Computed values

With r2SCAN+D4 with independent particles and HSE06's gap, we obtain for C14H12O3N4 in P21, No. 4 (gap: HSE06, wavelength: 589, thickness: 500) a spread of the onset of absorption between polarisations of 0.72 eV, an absorption coefficient at 589 nm of 0.00 per μm, a limiting solar efficiency of a film 500 nm thick of 9.3 % and an electronic permittivity by independent particles of 3.82.

With r2SCAN+rVV10 with independent particles and HSE06's gap, we obtain for InMg2AgTe4 in I-42m, No. 121 (gap: HSE06, wavelength: 589, thickness: 500) a spread of the onset of absorption between polarisations of 0.01 eV, an absorption coefficient at 589 nm of 1.54 per μm, a limiting solar efficiency of a film 500 nm thick of 20.5 % and an electronic permittivity by independent particles of 6.59.

With r2SCAN with independent particles and HSE06's gap, we obtain for wolframite-type TaScO4 in P2/c, No. 13 (gap: HSE06, wavelength: 265, thickness: 500) a spread of the onset of absorption between polarisations of 0.11 eV, an absorption coefficient at 265 nm of 0.00 per μm, a limiting solar efficiency of a film 500 nm thick of 0.0 %, an electronic permittivity by independent particles of 4.34 and a Abbe number of 36.5.

With r2SCAN with independent particles and HSE06's gap, we obtain for Hf15SiO32 in P1, No. 1 (gap: HSE06, wavelength: 589, thickness: 500) a spread of the onset of absorption between polarisations of 0.45 eV, an absorption coefficient at 589 nm of 0.00 per μm, a limiting solar efficiency of a film 500 nm thick of 0.0 %, an electronic permittivity by independent particles of 4.19 and a Abbe number of 49.7.

Calculations on PaTl3F8 in Pm-3m, No. 221 (gap: HSE06, wavelength: 589, thickness: 500) with r2SCAN with independent particles and HSE06's gap yield a spread of the onset of absorption between polarisations of 0.00 eV, an absorption coefficient at 589 nm of 0.00 per μm, a limiting solar efficiency of a film 500 nm thick of 0.0 %, an electronic permittivity by independent particles of 3.13 and a Abbe number of 25.8.

Calculations on V2HfO6 in Pbcn, No. 60 (gap: HSE06, wavelength: 589, thickness: 500) with r2SCAN+U with independent particles and HSE06's gap yield a spread of the onset of absorption between polarisations of 0.30 eV, an absorption coefficient at 589 nm of 0.00 per μm, a limiting solar efficiency of a film 500 nm thick of 15.2 % and an electronic permittivity by independent particles of 5.87.

With r2SCAN with independent particles and HSE06's gap, we obtain for AlSr2O3F in P4/nmm, No. 129 (gap: HSE06, wavelength: 589, thickness: 500) a spread of the onset of absorption between polarisations of 0.67 eV, an absorption coefficient at 589 nm of 0.00 per μm, a limiting solar efficiency of a film 500 nm thick of 0.0 %, an electronic permittivity by independent particles of 3.00 and a Abbe number of 59.9.

With r2SCAN with independent particles and HSE06's gap, we obtain for CaAl2Se2S2 in Cccm (gap: HSE06, wavelength: 589, thickness: 500) a spread of the onset of absorption between polarisations of 0.27 eV, an absorption coefficient at 589 nm of 0.00 per μm, a limiting solar efficiency of a film 500 nm thick of 0.0 %, an electronic permittivity by independent particles of 4.96 and a Abbe number of 21.2.

With r2SCAN with independent particles and HSE06's gap, we obtain for MgCa2BaSi2O8 in P-3, No. 147 (gap: HSE06, wavelength: 193, thickness: 500) a spread of the onset of absorption between polarisations of 0.50 eV, an absorption coefficient at 193 nm of 0.00 per μm, a limiting solar efficiency of a film 500 nm thick of 0.0 %, an electronic permittivity by independent particles of 3.04 and a Abbe number of 60.6.

Calculations on breyite (CaSiO3) (gap: HSE06, wavelength: 589, thickness: 500) with r2SCAN with independent particles and HSE06's gap yield a spread of the onset of absorption between polarisations of 0.11 eV, an absorption coefficient at 589 nm of 0.00 per μm, a limiting solar efficiency of a film 500 nm thick of 0.0 %, an electronic permittivity by independent particles of 2.73 and a Abbe number of 68.7.

With r2SCAN with independent particles and HSE06's gap, we obtain for CeSiO4 in I41/amd (gap: HSE06, wavelength: 589, thickness: 500) a spread of the onset of absorption between polarisations of 0.00 eV, an absorption coefficient at 589 nm of 0.00 per μm, a limiting solar efficiency of a film 500 nm thick of 1.7 %, an electronic permittivity by independent particles of 4.29 and a Abbe number of 10.6.

With r2SCAN with independent particles and HSE06's gap, we obtain for ZnBaOS in Cmcm, No. 63 (gap: HSE06, wavelength: 589, thickness: 500) a spread of the onset of absorption between polarisations of 0.41 eV, an absorption coefficient at 589 nm of 0.00 per μm, a limiting solar efficiency of a film 500 nm thick of 0.2 %, an electronic permittivity by independent particles of 4.57 and a Abbe number of 23.2.